When rock-salt CHf ((110) in-plane biaxial strain of +1%) is calculated with DFT-LDA, the computed band gap is 0.00 eV.

We ran TPSS on Br2CsF (P4/mmm) ((001) in-plane biaxial strain of +3%) and found that its computed band gap is 2.07 eV.

We ran AM05 on cubic perovskite CaH3Ni and found that its computed band gap is 0.00 eV.

When unstrained LiF (Fm-3m) is measured, the band gap is 13.6 eV (direct, at zone centre). We ran GW (G₀W₀@LDA) on LiF (Fm-3m) (-1% biaxial strain in the (111) plane) and found that its computed band gap is 14.21 eV.